First-principles data

When the initial uptake of (cyclopentadienyl)trimethoxohafnium after the inhibitor aniline (100 Pa; a full layer wherever it stays) on bare W(110) vs. a-SiO2 (4.1 OH/nm²) (precursor gas at 10 Pa) is calculated with transition-state theory on rev-vdW-DF2//r2SCAN+rVV10 (no better than guessing on published processes) (remark: this method missed its lab check on sticking probabilities; first steps on ideal surfaces, not a film's selectivity; one patch of a glass that a learned potential made; the slab has a lower form; this approach missed its lab check on selectivity; uptake on W(110) is rough), the log10 of the uptake rate on W(110) over that on SiO2 (150 °C) is -5.6, the log10 of the uptake rate on W(110) over that on SiO2 (250 °C) is -6.4 and the log10 of the uptake rate on W(110) over that on SiO2 (350 °C) is -5.9.